Crystal & Case & Theory & Remark & Unsigned vacuum potential jump ΔV$_{vac}$ between opposite faces [eV] \\
\hline
a free-standing (112) film of 8 cation layers cut from tetragonal (P42/nmc) HfO2 & indexed on a 3.6 × 3.6 × 5.2 Å cell, with 3 HCl taken up on each face per 36 Å² cell & LDA on r2SCAN+rVV10 geometries & not checked against measurements; it may have no barrier to the lower form; sensitive to the arrangement of H; only metastable & 0.16 \\
t-ZrO$_{2}$ (001) slab in vacuum (P42/nmc, 2 cation layers) & Miller indices referred to a 3.6 × 3.6 × 5.2 Å cell, 2 H$_{2}$O adsorbed per 26 Å² surface cell on each side & PBEsol on r2SCAN+rVV10 geometries & not checked against measurements; it may have no barrier to the lower form; sensitive to the arrangement of H; only metastable & 0.59 \\
free-standing fluorite (Fm-3m) CeO$_{2}$(110) slab with 8 cation layers & each surface carrying 2 added HCl per 42 Å² & PBEsol on r2SCAN+rVV10 geometries & not checked against measurements; sensitive to the arrangement of H & 0.19 \\
t-Hf$_{0.5}$Zr$_{0.5}$O$_{2}$ (100) slab in vacuum (P42/nmc, 8 cation layers) & indices based on a 3.6 × 3.6 × 5.2 Å unit cell, layered Hf/Zr ordering, 3 adsorbed HCl per face, 37 Å² surface cell & PBEsol on r2SCAN+rVV10 geometries & not checked against measurements; some molecules are loosely bound and turn easily; sensitive to the arrangement of H & 0.00 \\
a free-standing (100) film of 6 cation layers cut from rutile (P42/mnm) TiO2 & 2×2 cell, with 5 HF taken up on each face per 54 Å² cell & r2SCAN on r2SCAN+rVV10 geometries & not checked against measurements; some molecules are loosely bound and turn easily; sensitive to the arrangement of H & 0.01 \\